r2SCAN predicts that tetragonal Mg3N2 (I4/mmm) has a volume per atom of 17 Å³ per atom. HSE06 predicts that Ga4HfSn2GeO14 (P1) has a volume per atom of 11 Å³ per atom. r²SCAN+rVV10 gives triclinic Li2Sr2Ca2Ge2Te4Se3 (P1) a volume per atom of 28 Å³ per atom. r²SCAN+D4 predicts that rhombohedral CuSbTe3 (R3m) has a volume per atom of 26 Å³ per atom. r2SCAN predicts that La2MgBi (Fm-3m) has a volume per atom of 32 Å³ per atom. r2SCAN predicts that CuAuSe3S (P21/m) has a volume per atom of 22 Å³ per atom. r²SCANh gives Sc2WO6 (P2/c) a volume per atom of 11 Å³ per atom. r2SCAN predicts that monoclinic AgZnSiTe3 (P21/c) has a volume per atom of 31 Å³ per atom. r²SCAN+rVV10 predicts that orthorhombic Cs2SrCdBiAs (Pbam) has a volume per atom of 36 Å³ per atom. r2SCAN gives monoclinic ordered NiGe0.5Si0.5 (P21/m) a volume per atom of 13 Å³ per atom. r²SCAN+rVV10 gives triclinic CuCd3AlTe5 (P1) a volume per atom of 31 Å³ per atom. r2SCAN predicts that tetragonal ordered In0.75Ga0.25N (I-42m) has a volume per atom of 14 Å³ per atom. r²SCAN+U gives tetragonal K4NaGaV4O14 (P-4) a volume per atom of 17 Å³ per atom. r2SCAN gives orthorhombic BaTi4O9 (Pmmn) a volume per atom of 12 Å³ per atom. r2SCAN predicts that orthorhombic YMo2Si (Cmcm) has a volume per atom of 19 Å³ per atom. r2SCAN predicts that cubic Sc4CO3 (Pm-3m) has a volume per atom of 11 Å³ per atom.